Computed values

Experiment gives HfSiO4 (I41/amd) a formation enthalpy of -2050.6 kJ/mol (hafnon (zircon structure), 298 K, drop solution calorimetry). According to LDA, HfSiO4 [I41/amd] (remark: doubtful: it includes the strain energy of another functional's geometry) has a ΔE<sub>f</sub> of -3.62 eV/atom.
According to LDA, ordered InP<sub>0.4</sub>As<sub>0.6</sub> [#160] (remark: doubtful: it includes the strain energy of another functional's geometry) has a ΔE<sub>f</sub> of -0.21 eV/atom.
At the PET-OMat-S+D3(BJ) (machine-learned potential) level, CdAlInTe4 [I-4] shows a ΔE<sub>f</sub> of -0.36 eV/atom.
Experimentally, ZnSiO3 (phase not stated) has a formation enthalpy of -1232 kJ/mol (298 K). According to SevenNet-0 (machine-learned potential), ilmenite-type ZnSiO3 [R-3] has a ΔE<sub>f</sub> of -2.16 eV/atom.